DFT results

Task: estimate the MACE-MPA-0 (machine-learned potential) result for AlMn6Pt in #200.
Answer: energy of formation -0.13 eV/atom

Task: estimate the PET-OMat-S (machine-learned potential) result for Co3Mn2Zn in #164.
Answer: energy of formation -0.04 eV/atom

Q: What does SCAN give for Cd3O8Si2Sn in #12 (remark: doubtful: it includes the strain energy of another functional's geometry)?
A: The energy of formation is -1.91 eV/atom.

Q: What does PET-OMAD-S (machine-learned potential) give for Hg2MgTe4Zn in #156?
A: The energy of formation is -0.35 eV/atom.

Task: estimate the GAM result for NbNi5 in #12.
Answer: energy of formation -0.13 eV/atom

Task: estimate the HSE06 result for Ga2HfHg in #123.
Answer: energy of formation -0.28 eV/atom

Task: estimate the WC result for Pb6S8Si in #216 (remark: doubtful: it includes the strain energy of another functional's geometry).
Answer: energy of formation -0.41 eV/atom

Q: What does SG4 give for Se4WZr in #10 (remark: doubtful: it includes the strain energy of another functional's geometry)?
A: The energy of formation is -0.77 eV/atom.

Task: estimate the RPA@r2SCAN result for rock-salt GaN in #225.
Answer: energy of formation -0.16 eV/atom
Experiment gives GaN (P63mc) a formation enthalpy of -37.7 kcal/mol, or -0.817 eV/atom (N2 equilibrium pressure).

Q: What does rVV10 give for AgCuSeO4 in I-4?
A: The energy of formation is -0.50 eV/atom.

Task: estimate the SCAN+rVV10 result for HgIn2Te2 in #11 (remark: doubtful: it includes the strain energy of another functional's geometry).
Answer: energy of formation -0.22 eV/atom

Q: What does PET-OMat-S (machine-learned potential) give for Ag2LaSi2 in #139?
A: The energy of formation is -0.48 eV/atom.